Computed values

According to r²SCAN+rVV10, a substrate-free HfO2 film 4 cation layers thick, cut parallel to the (-101) plane of the monoclinic P21/c crystal (clean surface) (remark: not checked against measurements; the film left that phase as it relaxed, and what it became depends on the search) has an excess stress per face along the cell's 5.18 Å edge (positive if tensile) of -2.88 N/m, an excess stress per face perpendicular to the cell's 5.18 Å edge (positive if tensile) of 1.52 N/m and a magnitude of the shear excess stress per face along the cell's 5.18 Å edge of 0.01 N/m.
At the r²SCAN+rVV10 level, a slab model of the tetragonal Hf0.5Zr0.5O2 (100) surface (P42/nmc, free-standing, 3 cation layers) (indices defined for lattice constants 3.6, 3.6, 5.2 Å, hafnium and zirconium occupying alternate planes, nothing adsorbed) (remark: not checked against measurements; the film left that phase as it relaxed, and what it became depends on the search) shows an excess stress per face along the cell's 5.18 Å edge (positive if tensile) of 0.43 N/m, an excess stress per face perpendicular to the cell's 5.18 Å edge (positive if tensile) of 3.86 N/m and a magnitude of the shear excess stress per face along the cell's 5.18 Å edge of 0.08 N/m.
At the r²SCAN+rVV10 level, a Pbcn ZrO2 (100) slab in vacuum (4 cation layers) (clean slab, indexed to a 5.0 × 5.6 × 5.2 Å bulk cell) (remark: not checked against measurements; the Pbcn crystal isn't quite a minimum; the film left that phase as it relaxed, and what it became depends on the search) shows an excess stress per face along the cell's 5.18 Å edge (positive if tensile) of 1.69 N/m, an excess stress per face perpendicular to the cell's 5.18 Å edge (positive if tensile) of 7.65 N/m and a magnitude of the shear excess stress per face along the cell's 5.18 Å edge of 0.00 N/m.